First-principles data

Formula & Space group & Case & Method & Remark & Result \\
\hline
Rb2O & R-3m & on the lattice of Cs2O & PBE0 & - & calculated E$_g$ 1.46 eV \\
ordered Sn$_{0.25}$Si$_{0.75}$ & P$\bar{4}$m2 & - & DFT-PBEsol & - & bulk modulus B 70 GPa \\
CdZn3Te4 & P-43m & - & DFT-PBEsol & - & Hill shear modulus 20.64 GPa; isotropic Young's modulus in the Voigt–Reuss–Hill (VRH) scheme 54.10 GPa; elastic constant C$_{11}$ 65.45 GPa; elastic constant C$_{12}$ 38.68 GPa; elastic constant C$_{44}$ 27.60 GPa \\
Ag2 Cs1 I3 & Cmcm & - & SevenNet-0 (machine-learned potential) & - & bulk modulus B 9 GPa \\
Al3 N1 P2 & P3m1 & - & DFT (r2SCAN) & without LO-TO splitting & ω$_{max}$(Γ) 692 cm^-1 \\
MgZnBr4 & P2/m & - & PBE+D3(BJ) & - & formation energy from the elements -1.37 eV per atom \\
Cr3 N4 V1 & Pmmm & - & DFT-PBE & not the ground state; doubtful & near-Fermi-level density of states (DOS, window half-width ≈ 0.2 eV) 0.699 states/eV per atom; spin polarisation near the Fermi level 28.56 %; highest spin moment of any atom 2.204 μ_B \\
Fe2 Ni1 & Fm$\bar{3}$m & - & vdW-DF-C09 & - & near-Fermi-level density of states (DOS, window half-width ≈ 0.2 eV) 1.122 states/eV per atom; mean Fermi speed 2.567 10⁵ m/s; spin polarisation near the Fermi level -70.99 %; highest spin moment of any atom 2.789 μ_B \\
Ga4 Mn1 & Im$\bar{3}$m & -1.2% isotropic strain within the (001) plane & DFT (r2SCAN) & - & magnetic moment 0.00 μ_B/atom \\
Al1 Ga3 In1 Sb5 & Imm2 & -1.2% isotropic strain within the (001) plane & MACE-MPA-0 (machine-learned potential) & - & volume per atom 30.6 Å³/atom \\
Ba2 Bi1 O6 Ta1 & Pmm2 & +3% strain applied along the [001] axis & PET-MAD-S 1.6 (machine-learned potential) & - & E(ε) − E(0) 0.980 meV/atom; uniaxial stress σ (positive in tension) 0.401 GPa \\
Cu1 Na1 O1 & Cmme & in the AgCuO lattice & DFT-PBE & - & highest Γ-point phonon frequency of the simulation cell 673.4 cm^-1 \\
Co3AlC & Pm-3m & on the lattice of Co3SnC & DFT-PBEsol & - & magnetic moment 0.00 μ_B/atom \\
Cl2 Pt1 Sb2 Zr1 & P2/m & - & DFT-PBE & - & volume per atom 26.2 Å³/atom \\
TlI & - & sheet, +3% biaxial strain in its plane & LDA (VWN) & - & calculated direct band gap 2.678 eV \\
F2 H1 Y1 & P4/mmm & - & GW (G0W0@LDA) & - & calculated E$_g$ 7.78 eV \\